Calculated properties

Q: What does r2SCAN+rVV10 give for B at the coincidence interface of Rh(111) with two sheets of graphene (most stable interstitial site, one solute atom per 0.81 nm², matched at 13:16 surface cells, rotated by 13.9°, graphene strained by -1.6% and -1.6%) (remark: not checked against measurements; an idealized interface, with no sites tried inside the graphene)?
A: The energy of the segregated solute minus that of the solute on an interstitial site in bulk Rh is -0.49 eV.

Task: estimate the r2SCAN+rVV10 result for CF₃COOH adsorbed on the α-cristobalite SiO₂ (101) surface with 2.4 OSiMe3 nm⁻² and 2.4 OH nm⁻² (adsorbed as the whole molecule, 0.61 per square nanometre) (remark: distant slab atoms move, so it may depend on the cell's size; one of several forms of this termination; at best metastable, as a reacted form is lower in r2SCAN+rVV10).
Answer: surface preparation energy (distortion to the adsorption geometry) 0.21 eV, adsorbate strain energy (distortion/interaction analysis) 0.06 eV, ΔE_int of the deformed adsorbate and slab -1.15 eV and Ec^nl contribution to E_ads -0.33 eV